Ge(110) (Fd-3m) covered by K(100) (Im-3m) by r2SCAN+rVV10 with HSE06 band edges (remark: this method failed a lab check: a barrier's change between two metals on one substrate) → n-type barrier height 0.836 eV, p-type barrier height -0.165 eV
CaSnO3(010) (Pnma) covered by Pd(100) (Fm-3m) by r2SCAN+rVV10 with HSE06 band edges (remark: this method failed a lab check: a barrier's change between two metals on one substrate) → n-type barrier height 1.62 eV, p-type barrier height 2.59 eV
CaIn2P2(10-10) (P6_3/mmc) on BaCu4S3(011) (Cmcm) by r2SCAN+rVV10 → interface separation energy 0.682 J m⁻², shortest nearest-neighbor distance across the interface 2.28 Å, interfacial dipole -1.08 eV
La2O2S(0001) (P-3m1)/Ta3N5(001) (Cmcm) by r2SCAN+rVV10 with HSE06 band edges → VBO (film relative to the substrate) -0.903 eV, CBO (film relative to the substrate) 0.945 eV
P-4m2 AlInP2(100) [zincblende (110)] on P-4m2 Ga2AsP(100) [zincblende (110)] by r2SCAN+rVV10 → interface separation energy 2.16 J m⁻², shortest nearest-neighbor distance across the interface 2.34 Å, interfacial dipole 0.00492 eV
GeTe(11-20) (R3m) on Cs2P3(100) (Fmmm) by r2SCAN+rVV10 → interface separation energy 0.324 J m⁻², shortest nearest-neighbor distance across the interface 2.52 Å, interfacial dipole 1.92 eV
WSe2(0001) (P6_3/mmc) on CaPdF6(01-12) (R-3) by r2SCAN+rVV10 → interface separation energy 0.250 J m⁻², shortest nearest-neighbor distance across the interface 2.87 Å, interfacial dipole -1.59 eV
MgAg(111) (Pm-3m) on Cu(111) (Fm-3m), fit 2 by r2SCAN+rVV10 → interface separation energy 2.35 J m⁻², shortest nearest-neighbor distance across the interface 2.50 Å, work function difference (film minus the substrate) -1.03 eV